First-principles data

Q: What does HSE06 give for the YPt2Ge (1 1 0) surface (Pnma, #62) (7.6 Å slab)?
A: The D(E) averaged from about 0.2 eV below to about 0.2 eV above EF is 0.336 states/eV per atom.

Q: What does r²SCAN give for the AgCu9 (1 0 1) surface (P4/m, #83) (12.2 Å slab) (remark: doubtful)?
A: The D(E) averaged from about 0.2 eV below to about 0.2 eV above EF is 0.284 states/eV per atom.

Q: What does BEEF-vdW give for the Fe2Pd3Ni (1 0 0) surface (C2/m, #12) (7.9 Å slab)?
A: The D(E) averaged from about 0.2 eV below to about 0.2 eV above EF is 0.801 states/eV per atom, the spin polarization near EF is -64.25 % and the largest atomic spin magnetic moment is 3.227 Bohr magnetons.

Q: What does PBEsol give for the In3Se (10-10) surface (R-3m, #166) (4.5 Å slab)?
A: The D(E) averaged from about 0.2 eV below to about 0.2 eV above EF is 0.267 states/eV per atom.

Task: estimate the PBEsol result for the (11-20) surface of BaSrPt (P3m1) (4.4 Å film) (remark: doubtful: this method may have relaxed the cell to another structure than the given one).
Answer: D(E) averaged from about 0.2 eV below to about 0.2 eV above EF 0.689 states/eV per atom

Q: What does r²SCAN give for NbCr2Se6 (C2/m, #12)?
A: The D(E) averaged from about 0.2 eV below to about 0.2 eV above EF is 0.324 states/eV per atom, the spin polarization near EF is 40.51 % and the largest atomic spin magnetic moment is 2.851 Bohr magnetons.

Q: What does HSE06 give for the (10-10) surface of LaCuGa (P-62m) (6.1 Å film)?
A: The D(E) averaged from about 0.2 eV below to about 0.2 eV above EF is 0.663 states/eV per atom.

Q: What does LDA give for the Zr4Cu3 (1 0 1) surface (I4/mmm, #139) (12.7 Å slab)?
A: The D(E) averaged from about 0.2 eV below to about 0.2 eV above EF is 0.860 states/eV per atom.

Task: estimate the HSE06 result for a thin film exposing the (110) face of Zr4NS (film thickness ca. 8 Å, Miller indices {100} referred to the underlying tetragonal lattice).
Answer: D(E) averaged from about 0.2 eV below to about 0.2 eV above EF 0.681 states/eV per atom

Task: estimate the PBEsol result for the AgCu (1 1 0) surface (P4/mmm, #123) (8.2 Å slab) (remark: doubtful).
Answer: D(E) averaged from about 0.2 eV below to about 0.2 eV above EF 0.351 states/eV per atom

Q: What does OFR2 give for the YSc2CuAl3Ge2 (0 1 0) surface (Amm2, #38) (17.7 Å slab)?
A: The D(E) averaged from about 0.2 eV below to about 0.2 eV above EF is 0.447 states/eV per atom.

Task: estimate the r²SCAN result for Ni4Cu3Al (I4/mmm, #139).
Answer: D(E) averaged from about 0.2 eV below to about 0.2 eV above EF 0.572 states/eV per atom